Computed values

Diethylzinc adsorbed on a full inhibitor layer of (dimethylamino)trimethylsilane (bound by SiMe3(NMe2) → SiC5H14N* + ½ H2; 2.0 per nm²), less one molecule per cell, on clean Mo(110) (1.54 nm² cell) was studied in transition-state theory on r2SCAN+rVV10 (remark: not checked against measurements; with estimated vibrations), where its Arrhenius activation energy of molecular desorption at 250 °C equals 2.05 eV, its log10(A_des / s⁻¹) for molecular desorption at 250 °C equals 17.8, its log10 of the first-order rate constant for molecular desorption in s⁻¹ at 150 °C equals -6.6, its log10 of the first-order rate constant for molecular desorption in s⁻¹ at 250 °C equals -2.0 and its log10 of the first-order rate constant for molecular desorption in s⁻¹ at 350 °C equals 1.2.
Within transition-state theory on r2SCAN+rVV10, butanethiol adsorbed on Si(100)-(2×1), with one NH2 and one H on each dimer, and every NH2 on the same side of the row (1.18 nm² cell) (remark: not checked against measurements) is found to have an Arrhenius activation energy of molecular desorption at 250 °C of 0.43 eV, a log10(A_des / s⁻¹) for molecular desorption at 250 °C of 16.5, a log10 of the first-order rate constant for molecular desorption in s⁻¹ at 150 °C of 11.4, a log10 of the first-order rate constant for molecular desorption in s⁻¹ at 250 °C of 12.4 and a log10 of the first-order rate constant for molecular desorption in s⁻¹ at 350 °C of 13.1.
Within transition-state theory on optB88-vdW//r2SCAN+rVV10, octylphosphonic acid adsorbed on clean W(110) (1.48 nm² cell) (remark: not checked against measurements; crowded by its periodic images) is found to have an Arrhenius activation energy of molecular desorption at 250 °C of 2.32 eV, a log10 of the first-order rate constant for molecular desorption in s⁻¹ at 150 °C of -6.7, a log10 of the first-order rate constant for molecular desorption in s⁻¹ at 250 °C of -1.4, a log10 of the first-order rate constant for molecular desorption in s⁻¹ at 350 °C of 2.2 and a log10 of the first-order rate constant for molecular desorption in s⁻¹ at 450 °C of 4.7.
RuO4 adsorbed on a full inhibitor layer of acetic acid (bound by AcOH → C2H3O2* + ½ H2; 7.6 per nm²), less one molecule per cell, on clean Ru(0001) (1.57 nm² cell) was studied in transition-state theory on rev-vdW-DF2//r2SCAN+rVV10 (remark: not checked against measurements; its electronic state is in doubt; with estimated vibrations), where its Arrhenius activation energy of molecular desorption at 250 °C equals 3.51 eV, its log10 of the first-order rate constant for molecular desorption in s⁻¹ at 150 °C equals -24.1, its log10 of the first-order rate constant for molecular desorption in s⁻¹ at 250 °C equals -16.1 and its log10 of the first-order rate constant for molecular desorption in s⁻¹ at 350 °C equals -10.7.
Bis(cyclopentadienyl)dihydridomolybdenum adsorbed on a full inhibitor layer of acetylacetone (enol) (bound by Hacac + OH* → C5H7O2* + H2O; 3.6 per nm²) on amorphous Al2O3 with 7.2 OH per 100 Å² of surface (1.11 nm² cell) was studied in transition-state theory on r2SCAN+rVV10 (remark: not checked against measurements; one patch of a glass that a learned potential made; the slab has a lower form; with estimated vibrations), where its Arrhenius activation energy of molecular desorption at 250 °C equals 0.53 eV, its log10(A_des / s⁻¹) for molecular desorption at 250 °C equals 17.0, its log10 of the first-order rate constant for molecular desorption in s⁻¹ at 150 °C equals 10.7, its log10 of the first-order rate constant for molecular desorption in s⁻¹ at 250 °C equals 11.9 and its log10 of the first-order rate constant for molecular desorption in s⁻¹ at 350 °C equals 12.7.
H2 adsorbed on amorphous SiO2 with 4.1 OH per nm², carrying the product of O-H* + MoCp2H2 → O-MoH(C5H5)2* + H2 (1.45 nm² cell) was studied in transition-state theory on optB88-vdW//r2SCAN+rVV10 (remark: not checked against measurements; one patch of a glass that a learned potential made; the precursor's own reaction is doubtful; the slab has a lower form), where its Arrhenius activation energy of molecular desorption at 250 °C equals 0.07 eV, its log10 of the first-order rate constant for molecular desorption in s⁻¹ at 150 °C equals 12.3, its log10 of the first-order rate constant for molecular desorption in s⁻¹ at 250 °C equals 12.5, its log10 of the first-order rate constant for molecular desorption in s⁻¹ at 350 °C equals 12.6 and its log10 of the first-order rate constant for molecular desorption in s⁻¹ at 450 °C equals 12.6.
Within transition-state theory on HSE06-D3(BJ)//r2SCAN+rVV10, RuO4 adsorbed on a full inhibitor layer of CF3COOH (bound by CF3COOH + NH2* → C2O2F3* + NH3; 3.4 per nm²) on NH2/NH-terminated amorphous Si3N4 (4.3 NH2/nm², 4.3 NH/nm²) (1.16 nm² cell) (remark: not checked against measurements; one patch of a glass that a learned potential made; the slab has a lower form; with estimated vibrations) is found to have an Arrhenius activation energy of molecular desorption at 250 °C of 0.39 eV, a log10 of the first-order rate constant for molecular desorption in s⁻¹ at 150 °C of 10.7, a log10 of the first-order rate constant for molecular desorption in s⁻¹ at 250 °C of 11.6 and a log10 of the first-order rate constant for molecular desorption in s⁻¹ at 350 °C of 12.2.
MoF6 adsorbed on a full inhibitor layer of bis(dimethylamino)dimethylsilane (bound by SiMe2(NMe2)2 → SiC4H12N* + C2H6N*; 1.1 per nm²) on bare (100) face of TiN (1.78 nm² cell) was studied in transition-state theory on optB88-vdW//r2SCAN+rVV10 (remark: not checked against measurements; its electronic state is in doubt; with estimated vibrations), where its Arrhenius activation energy of molecular desorption at 400 °C equals 4.49 eV, its log10 of the first-order rate constant for molecular desorption in s⁻¹ at 250 °C equals -25.5, its log10 of the first-order rate constant for molecular desorption in s⁻¹ at 400 °C equals -15.9 and its log10 of the first-order rate constant for molecular desorption in s⁻¹ at 550 °C equals -9.7.